Relaxed structures from a DFT study of these cases:
- a Si dangling bond (backed by three Si, a centre of the Pb family) with added F near the interface of SiO2 on Si(110)
- a Si dangling bond (backed by three Si, a centre of the Pb family) near the interface of SiO2 on Si(110)

They can include metastable forms and reference structures, such as a clean host or a free molecule. Learned potentials proposed many of the starting structures, and made any amorphous part.

A periodic cell (FH5O73Si152), relaxed in r2SCAN:
231
Lattice="10.8886 0 0 0 11.5491 0 -0.1241 0.8352 31.0585" pbc="T T T"
Si 1.542 4.097 0.513
Si 1.488 0.309 0.611
Si 7.93 2.149 0.612
Si 7.979 6.084 0.643
Si 2.869 6.059 0.655
Si 1.432 7.9 0.681
Si 2.721 9.868 0.704
Si 6.638 0.192 0.81
Si 2.904 2.182 0.756
Si 8.082 9.915 0.801
Si 6.702 4.133 0.895
Si 6.697 8.032 0.858
Si 9.505 2.202 2.426
Si 0.046 4.11 2.418
Si 0.009 0.294 2.491
Si 9.537 6.036 2.452
Si 0 7.961 2.559
Si 9.543 9.905 2.621
Si 5.355 0.246 2.745
Si 4.08 6.039 2.675
Si 4 9.881 2.685
Si 4.053 2.198 2.779
Si 5.402 4.111 2.806
Si 5.391 7.99 2.773
Si 8.191 2.191 4.445
Si 1.298 0.278 4.5
Si 1.295 4.122 4.463
Si 2.664 6.039 4.54
Si 8.197 6.04 4.454
Si 1.309 7.961 4.53
Si 6.82 0.268 4.564
Si 2.642 2.2 4.612
Si 6.849 4.117 4.609
Si 6.834 7.966 4.597
Si 2.645 9.896 4.574
Si 8.182 9.897 4.553
Si 10.861 0.27 6.45
Si 9.506 2.192 6.413
Si 10.857 4.122 6.416
Si 4.062 6.039 6.449
Si 9.504 6.047 6.424
Si 5.43 0.274 6.47
Si 4.062 2.199 6.488
Si 5.437 4.119 6.492
Si -0.026 7.965 6.468
Si 5.43 7.965 6.487
Si 4.062 9.896 6.465
Si 9.511 9.894 6.485
Si 8.141 2.195 8.347
Si 1.341 4.12 8.347
Si 1.349 0.27 8.372
Si 6.779 0.271 8.396
Si 2.706 2.198 8.402
Si 6.782 4.12 8.41
Si 2.709 6.042 8.377
Si 8.137 6.048 8.355
Si 1.351 7.968 8.385
Si 6.774 7.969 8.416
Si 2.712 9.894 8.399
Si 8.137 9.893 8.396
Si 4.059 2.196 10.326
Si 9.508 2.193 10.269
Si -0.024 4.124 10.272
Si 5.421 4.121 10.329
Si 4.062 6.047 10.308
Si 9.506 6.051 10.275
Si -0.012 7.97 10.313
Si 5.423 7.972 10.346
Si 4.061 9.894 10.336
Si 9.512 9.891 10.306
Si -0.018 11.817 10.296
Si 5.42 11.819 10.319
Si 2.682 2.195 12.233
Si 8.145 2.192 12.194
Si 1.333 4.129 12.203
Si 6.791 4.123 12.239
Si 2.701 6.05 12.225
Si 8.149 6.052 12.204
Si 8.161 9.893 12.233
Si 1.332 11.812 12.233
Si 6.791 11.808 12.229
Si 1.338 7.974 12.255
Si 6.788 7.981 12.272
Si 2.702 9.897 12.267
Si 4.072 2.18 14.127
Si 9.522 2.19 14.097
Si -0.024 4.121 14.126
Si 4.085 6.066 14.131
Si 9.503 6.057 14.124
Si 5.422 11.819 14.145
Si 5.414 4.111 14.153
Si -0.018 7.973 14.192
Si 5.42 7.992 14.207
Si 4.04 9.901 14.22
Si 9.501 9.889 14.17
Si -0.02 11.813 14.163
Si 8.211 2.198 16.029
Si 1.459 4.104 15.959
Si 8.076 6.049 15.991
Si 2.717 6.063 16.028
Si 2.772 2.162 16.069
Si 6.784 4.093 16.061
Si 8.081 9.904 16.054
Si 1.326 11.846 16.105
Si 6.785 11.852 16.058
Si 1.302 7.965 16.159
Si 6.709 7.986 16.189
Si 2.673 9.896 16.175
Si 9.502 5.937 17.814
Si 9.633 2.328 17.931
Si 0.174 4.191 17.861
Si 4.119 2.178 18.016
Si 5.452 4.108 18.018
Si 4.029 5.985 17.968
Si 10.683 7.961 18.01
Si 9.419 9.96 17.958
Si -0.048 11.82 18.04
Si 5.458 11.795 18.002
Si 5.288 7.936 18.155
Si 3.994 9.971 18.161
O 8.585 2.76 19.136
O 8.589 5.514 19.132
H 3.212 2.183 19.204
O 1 4.335 19.298
O 3.085 5.955 19.315
O 6.432 11.707 19.329
O 6.366 4.134 19.4
O 8.538 10.089 19.352
O 0.862 11.607 19.398
O 3.131 10.28 19.546
O 6.1 7.664 19.584
Si 7.952 4.139 19.715
Si 1.9 5.334 20.212
Si 0.278 7.924 20.298
Si 7.435 10.846 20.256
Si 1.769 10.661 20.356
O 1.026 6.563 20.794
O 1.058 9.269 20.762
H 9.839 7.95 20.939
Si 6.116 8.177 21.113
O 6.663 9.7 21.099
O 8.288 4.122 21.271
O 8.092 11.89 21.299
O 2.509 4.518 21.453
O 1.966 11.469 21.73
O 4.632 8.21 21.778
O 6.99 7.196 22.081
O 3.11 2.108 22.366
O 4.964 3.989 22.36
Si 3.368 3.697 22.52
Si 8.74 4.599 22.726
Si 7.709 0.835 22.792
O 6.615 2.016 22.794
O 9.201 6.159 22.792
Si 2.096 0.986 22.935
O 9.983 3.721 23.236
Si 8.113 7.268 23.267
O 0.721 1.693 23.416
Si 6.093 3.42 23.39
Si 4.456 8.335 23.385
O 8.431 8.863 23.424
O 9.044 1.278 23.56
O 7.383 4.377 23.607
O 7.027 11.164 23.569
O 3.217 9.283 23.753
Si 10.225 2.292 23.962
O 2.941 4.064 24.049
O 4.132 6.863 23.999
O 5.835 8.918 24.02
Si 7.244 9.706 24.183
O 2.696 11.781 24.24
H 0.369 9.214 24.604
O 0.788 10.076 24.58
Si 2.385 10.268 24.737
O 5.345 3.281 24.831
O 7.844 6.852 24.831
Si 3.895 3.806 25.344
Si 3.618 6.707 25.533
O 10.14 2.537 25.569
O 2.015 6.975 25.62
O 7.625 9.908 25.742
O 10.302 7.168 25.919
O 9.093 4.889 26.123
O 4.001 5.239 26.101
Si 8.823 6.484 26.074
H 6.775 0.718 26.277
O 3.247 2.684 26.294
O 2.849 10.025 26.275
O 4.375 7.86 26.364
Si 9.473 3.44 26.736
Si 0.824 7.023 26.711
Si 6.803 10.887 26.758
O 5.31 10.322 26.873
Si 4.085 9.308 27.033
O 8.132 2.799 27.392
O 8.142 7.046 27.423
O 1.365 1.284 27.57
O 0.911 5.716 27.629
Si 2.649 2.251 27.718
O 1.039 8.267 27.709
O 10.481 3.57 28.002
O 7.475 10.819 28.229
O 9.857 11.998 28.341
O 2.184 3.589 28.513
O 9.696 9.394 28.49
O 3.748 1.437 28.59
Si 0.811 4.442 28.595
O 3.895 8.975 28.605
Si 7.433 3.359 28.745
O 7.344 4.954 28.657
Si 0.534 12.102 28.744
O 5.923 2.809 28.83
Si 7.392 6.551 28.762
O 5.901 7.184 28.828
Si 0.368 9.157 28.859
O 1.114 10.596 28.921
Si 8.932 10.77 28.876
Si 4.755 8.03 29.606
Si 4.81 2.005 29.668
O 8.288 2.94 30.073
O 0.573 4.875 30.137
O 8.268 6.952 30.082
O 0.66 1.313 30.173
O 0.467 8.499 30.33
O 3.7 7.071 30.375
O 5.559 0.846 30.514
O 8.86 10.854 30.485
H 3.533 10.705 30.616
O 3.997 2.938 30.704
F 5.53 5.095 30.722
O 5.518 8.993 30.654

A periodic cell (FH5O73Si152), relaxed in HSE06:
231
Lattice="10.8886 0 0 0 11.5491 0 -0.1241 0.8352 31.0585" pbc="T T T"
Si 1.543 4.092 0.529
Si 1.494 0.305 0.644
Si 7.931 2.155 0.642
Si 2.869 6.057 0.67
Si 7.977 6.088 0.66
Si 1.434 7.899 0.702
Si 2.723 9.864 0.738
Si 6.632 0.202 0.834
Si 2.905 2.18 0.783
Si 8.07 9.921 0.816
Si 6.704 4.138 0.928
Si 6.691 8.033 0.875
Si 9.507 2.203 2.45
Si 0.044 4.112 2.432
Si 0.006 0.293 2.512
Si 9.536 6.037 2.467
Si -0.004 7.961 2.574
Si 9.541 9.905 2.63
Si 4.078 6.039 2.691
Si 4.002 9.881 2.712
Si 5.353 0.247 2.768
Si 4.057 2.201 2.8
Si 5.4 4.115 2.833
Si 5.388 7.989 2.79
Si 1.297 0.279 4.514
Si 8.192 2.192 4.461
Si 1.294 4.124 4.473
Si 8.198 6.041 4.466
Si 1.308 7.963 4.541
Si 6.823 0.269 4.579
Si 2.639 2.202 4.624
Si 6.852 4.119 4.628
Si 2.661 6.04 4.551
Si 6.835 7.966 4.608
Si 2.642 9.896 4.593
Si 8.182 9.897 4.562
Si 9.508 2.193 6.422
Si 10.856 4.124 6.423
Si 9.506 6.048 6.431
Si 5.429 0.275 6.479
Si 10.86 0.271 6.458
Si 4.063 2.2 6.494
Si 5.435 4.121 6.501
Si 4.062 6.04 6.455
Si -0.027 7.967 6.475
Si 5.429 7.966 6.494
Si 4.063 9.896 6.475
Si 9.512 9.894 6.491
Si 1.343 4.122 8.348
Si 1.351 0.27 8.375
Si 6.78 0.272 8.399
Si 2.705 2.199 8.404
Si 8.14 2.197 8.35
Si 6.783 4.121 8.414
Si 2.709 6.044 8.379
Si 8.136 6.049 8.356
Si 1.353 7.969 8.387
Si 6.775 7.97 8.419
Si 2.713 9.895 8.404
Si 8.136 9.894 8.397
Si 4.061 2.197 10.322
Si 9.51 2.194 10.266
Si -0.024 4.126 10.269
Si 5.42 4.122 10.327
Si 4.064 6.048 10.305
Si 9.508 6.052 10.27
Si -0.012 7.971 10.309
Si 5.424 7.973 10.345
Si 4.064 9.895 10.336
Si 9.514 9.892 10.303
Si -0.019 11.818 10.293
Si 5.42 11.82 10.318
Si 2.681 2.196 12.223
Si 8.145 2.193 12.187
Si 1.334 4.131 12.195
Si 6.793 4.125 12.23
Si 2.701 6.052 12.218
Si 8.15 6.053 12.194
Si 1.34 7.975 12.246
Si 8.162 9.894 12.226
Si 1.334 11.812 12.224
Si 6.794 11.809 12.222
Si 6.791 7.981 12.267
Si 2.703 9.897 12.261
Si 4.074 2.181 14.109
Si 9.527 2.19 14.083
Si -0.023 4.123 14.114
Si 5.413 4.112 14.137
Si 4.087 6.069 14.12
Si 9.506 6.059 14.108
Si -0.019 11.813 14.149
Si 5.422 11.82 14.133
Si -0.016 7.975 14.179
Si 5.422 7.993 14.198
Si 4.043 9.901 14.209
Si 9.503 9.888 14.159
Si 1.467 4.104 15.938
Si 2.777 2.162 16.047
Si 8.214 2.199 16.009
Si 6.792 4.093 16.033
Si 2.719 6.066 16.014
Si 8.075 6.052 15.968
Si 8.079 9.904 16.038
Si 6.788 11.853 16.04
Si 1.302 7.966 16.143
Si 1.331 11.847 16.083
Si 6.707 7.987 16.181
Si 2.671 9.896 16.157
Si 0.18 4.195 17.837
Si 9.504 5.936 17.785
Si 9.642 2.332 17.904
Si 4.038 5.976 17.949
Si 9.419 9.969 17.939
Si 4.129 2.179 17.986
Si 5.465 4.104 17.984
Si 10.675 7.963 17.986
Si -0.042 11.825 18.013
Si 5.46 11.792 17.982
Si 5.281 7.936 18.147
Si 3.989 9.975 18.142
O 8.605 2.76 19.115
O 8.594 5.507 19.099
H 3.226 2.192 19.173
O 1 4.34 19.274
O 3.106 5.918 19.299
O 8.546 10.111 19.334
O 6.425 11.696 19.311
O 6.38 4.122 19.361
O 0.864 11.617 19.371
O 3.128 10.298 19.523
O 6.081 7.669 19.58
Si 7.962 4.135 19.686
Si 1.906 5.327 20.191
Si 7.434 10.848 20.238
Si 0.286 7.925 20.269
Si 1.764 10.67 20.33
O 1.059 9.274 20.718
O 1.049 6.572 20.754
H 9.856 7.94 20.927
Si 6.118 8.18 21.108
O 6.676 9.695 21.078
O 8.29 4.126 21.241
O 8.075 11.895 21.288
O 2.489 4.516 21.445
O 1.936 11.467 21.712
O 4.642 8.22 21.784
O 6.991 7.202 22.077
O 3.062 2.105 22.347
O 4.935 3.961 22.343
Si 3.34 3.686 22.509
Si 8.718 4.592 22.704
Si 7.691 0.825 22.784
O 6.599 2.004 22.793
O 9.186 6.148 22.782
Si 2.06 0.979 22.922
O 9.945 3.704 23.229
Si 8.109 7.261 23.268
O 0.686 1.68 23.411
Si 6.07 3.409 23.371
Si 4.462 8.34 23.388
O 8.432 8.853 23.427
O 7.013 11.146 23.549
O 9.018 1.264 23.563
O 7.351 4.379 23.566
O 3.238 9.303 23.752
Si 10.194 2.282 23.961
O 2.928 4.052 24.039
O 4.11 6.876 23.999
O 5.847 8.899 24.027
Si 7.247 9.7 24.179
O 2.671 11.783 24.225
H 0.402 9.183 24.611
O 0.803 10.051 24.59
Si 2.396 10.271 24.737
O 5.332 3.279 24.816
O 7.855 6.844 24.833
Si 3.884 3.802 25.331
Si 3.605 6.708 25.532
O 10.113 2.535 25.566
O 2.005 6.972 25.639
O 7.634 9.923 25.729
O 10.299 7.151 25.945
O 9.075 4.882 26.135
O 3.993 5.237 26.08
Si 8.817 6.476 26.086
H 6.756 0.719 26.267
O 3.244 2.687 26.292
O 2.876 10.036 26.27
O 4.366 7.853 26.367
Si 9.47 3.439 26.745
Si 0.821 7.027 26.734
Si 6.812 10.89 26.751
O 5.333 10.3 26.885
Si 4.097 9.302 27.036
O 8.144 2.8 27.428
O 8.132 7.038 27.433
O 1.384 1.284 27.601
Si 2.662 2.26 27.724
O 0.92 5.737 27.67
O 1.029 8.28 27.717
O 10.499 3.582 27.989
O 7.5 10.839 28.212
O 9.879 12.003 28.373
O 2.193 3.599 28.508
O 9.703 9.405 28.523
O 3.772 1.461 28.59
Si 0.821 4.445 28.605
O 3.907 8.969 28.607
O 7.35 4.956 28.68
Si 7.445 3.365 28.778
Si 7.391 6.55 28.778
O 5.9 7.177 28.845
Si 0.554 12.1 28.773
O 5.939 2.817 28.871
Si 0.374 9.163 28.879
O 1.126 10.595 28.945
Si 8.94 10.783 28.891
Si 4.756 8.027 29.618
Si 4.814 2.017 29.69
O 8.296 2.958 30.11
O 8.26 6.951 30.101
O 0.681 1.304 30.203
O 0.584 4.853 30.152
O 0.481 8.505 30.347
O 3.696 7.08 30.391
O 5.552 0.859 30.543
O 8.829 10.865 30.494
O 3.983 2.936 30.72
O 5.519 8.984 30.668
H 3.537 10.704 30.652
F 5.531 5.093 30.762
